DD-r²SCAN gives the point defect Sb(Al) in alpha-Al2O3 (spin-polarized, total moment 0 μB at charge state 0 and 1 μB at charge state -1) (remark: such values missed their lab check) an emission width at 0 K (hole capture at charge -1) of 0.62 eV.
DFT-HSE06 predicts that the point defect Na(i) in quartz (SiO2) (P3_221) (total magnetic moment 1 μB for q = 0 and 0 μB for q = -1, metastable configuration at q = 0) (remark: one charge is never the lowest (negative U); such values missed their lab check) has an emission width at 0 K (hole capture at charge -1) of 0.61 eV.
HISS predicts that Ag on Hf's site in monoclinic HfO2 (P21/c) (net spin 1 μB at charge -2 and 0 μB at charge -3) (remark: the host also self-traps holes; such values missed their lab check) has an emission width at 0 K (hole capture at charge -3) of 0.45 eV.
DFT-HSE06 gives the point defect Co(i) in Si-I (spin-polarized, total moment 2 μB at charge state +1 and 1 μB at charge state 0) (remark: the spin is unsure; a lower electronic state was found; such values missed their lab check) an emission width at 0 K (hole capture at charge 0) of 0.17 eV.
DFT-r2SCAN predicts that a v(Si)-v(Si) pair in 4H-SiC (hk configuration on Si sites, total magnetic moment 6 μ_B for q = -2 and 5 μ_B for q = -3, metastable configuration for q = -2 and -3) (remark: the same atoms are lower as another defect; the pair isn't bound at some charges; such values missed their lab check) has an emission width at 0 K (hole capture at charge -3) of 0.35 eV.
DD-r²SCAN predicts that the point defect Mn(i) in zinc-blende Si0.5Ge0.5 (F-43m) (ordered-alloy cell, N↑ − N↓ equivalent to 5 μB with defect charge +2 and 4 μB with defect charge +1) (remark: such values missed their lab check) has an emission width at 0 K (electron capture at charge +2) of 0.09 eV and an emission width at 0 K (hole capture at charge +1) of 0.10 eV.
DFT-r2SCAN predicts that the point defect v(N) in β-Si3N4 (N sublattice position coordinated by 3 Si atoms, mean separation 1.74 Å, total spin magnetization 1 μB (charge state -2), 0 μB (charge state -3)) (remark: a lower electronic state was found; such values missed their lab check) has an emission width at 0 K (hole capture at charge -3) of 0.62 eV.
DFT-r2SCAN gives the point defect As(O) in β-Ga2O3 (O site in a shell of 4 Ga, mean radius 2.01 Å, charge states +3 and +2 with net moments of 0 μB and 1 μB respectively, the +2 state being metastable) (remark: it has rearranged away from the named sites; one charge is never the lowest (negative U); the host also self-traps holes; such values missed their lab check) an emission width at 0 K (hole capture at charge +2) of 0.57 eV.